First-principles data

AuInSe2, neutral Au vacancy in a sheet, 36-atom cell, from the pure elements by DFT-PBE => E_f -0.35 eV
Hf2CN [R-3m, #166], neutral C antisite on the N site, 28-atom cell, from the pure elements by revTPSS (remark: doubtful: it includes the strain energy of another functional's geometry) => E_f 1.49 eV
Al2SiO5 [Pnnm], neutral O vacancy (site 2 of 4), 32-atom cell, from the pure elements by WC (remark: doubtful: it includes the strain energy of another functional's geometry) => E_f 5.75 eV
GeSb2Se4 [R3m, #160], neutral Se antisite on the Ge site, 28-atom cell, from the pure elements by optB88-vdW (remark: doubtful: it includes the strain energy of another functional's geometry) => E_f 1.44 eV
Cd2SSe [P4/mmm], neutral Cd vacancy (next to 2 S and 4 Se), 32-atom cell, from the pure elements by PBE+D3 (remark: doubtful: it includes the strain energy of another functional's geometry) => E_f 2.36 eV
Mg3ZnO4 [Pmmm], neutral O vacancy (site 2 of 3), 32-atom cell, from the pure elements by MACE-MPA-0 (machine-learned potential) => E_f 5.94 eV
GaAl2Sb3 [P3m1, #156], neutral Sb antisite on the Al site (site 4 of 4), 36-atom cell, from the pure elements by DFT-PBEsol (remark: doubtful) => E_f 1.57 eV
tetragonal WSi2 [I4/mmm], neutral W vacancy, under +1% of biaxial strain in the (001) plane, 27-atom cell, W-rich by DFT-r2SCAN (remark: doubtful: it includes the strain energy of another functional's geometry) => E_f 3.64 eV
fcc K, neutral O interstitial, 27-atom cell, from the pure elements by PBE+D3(BJ) (remark: doubtful: it includes the strain energy of another functional's geometry) => E_f -3.16 eV
CdZnS2 [P3m1, #156], neutral Cd antisite on the Zn site (site 2 of 2), 32-atom cell, from the pure elements by DFT-PBEsol => E_f 0.34 eV
Tl4GeSnF12 [P-3m1, #164], neutral Tl self-interstitial, 36-atom cell, from the pure elements by DFT-r2SCAN => E_f 2.31 eV
Ga6Se3Te2S, neutral Se vacancy (site 2 of 2) in a sheet, 36-atom cell, from the pure elements by WC (remark: doubtful: it includes the strain energy of another functional's geometry) => E_f 2.88 eV
SrPd5 [P6/mmm, #191], neutral Pd vacancy (8-fold site), 36-atom cell, Pd-rich by MACE-MPA-0 (machine-learned potential) => E_f 1.29 eV
alpha-Ga2O3 [R-3c], neutral Li interstitial, 40-atom cell, O-rich by DFT-PBEsol => E_f 0.71 eV
Ti3InN4 [Pm-3m, #221], neutral Ti antisite on the In site, 32-atom cell, from the pure elements by DFT (LDA) (remark: doubtful: it includes the strain energy of another functional's geometry) => E_f -6.68 eV
SrWO4 [C2/c, #15], neutral O vacancy, 24-atom cell, from the pure elements by DFT-PBEsol (remark: doubtful: it relaxed to a cell whose proportions differ from the given one's by over 8%) => E_f 5.53 eV